DFT results

compound, symmetry, system, functional, remark, result
cubic In2Zn5Ba3O11, "F-43m, cubic", "(100) face, terminated by half a layer of Zn, with Ba beneath, from the bulk band edges", DFT-r2SCAN, -, E_vac − E_VBM 3.9 eV
monoclinic Ag2SiS3, "P2_1/c, monoclinic", "(001) face, terminated by half a layer of Ag, with 2 S, Ag, S, 2 Si, S, Ag, 2 S, 2 Ag and 2 S beneath, from the bulk band edges", DFT-r2SCAN, -, E_vac − E_VBM 5.7 eV
cubic inverse perovskite Ca3GeO, -, As_Ge defect, r2SCAN with HSE06 band edges, -, donor level (+1/0) above E_v 0.48 eV; donor level (+1/0) below E_c 0.00 eV
monoclinic CuMnP2O8, "P2_1/m, monoclinic", "(011) face, O-terminated, with Cu and O beneath, from the bulk band edges", DFT-HSE06, -, E_vac − E_VBM 9.7 eV
P-phase copper(I) tetrathiomolybdate, -, "Mg_Cu defect, under the most favorable growth conditions for the defect", r2SCAN+rVV10 with HSE06 band edges, further charges may be stable, defect formation energy at mid-gap 2.10 eV
hexagonal HfBaSi3O9, "P-6c2, hexagonal", K_Ba defect, r2SCAN with HSE06 band edges, further charges may be stable, no. of unpaired e⁻ (charge 0) 1; no. of unpaired e⁻ (charge -1) 0.00
LaHPo, P-6m2, "interstitial H, in the growth that favours it most", r2SCAN with HSE06 band edges, -, ΔE_f(q = +1) with the Fermi energy at the VBM 0.07 eV; ΔE_f(q = -1) with the Fermi energy at the VBM 3.28 eV
Hf0.5Np0.5N, Fm-3m, random alloy, DFT-r2SCAN, -, average Hf–N nearest-neighbor distance 2.30 Å; average Np–N nearest-neighbor distance 2.43 Å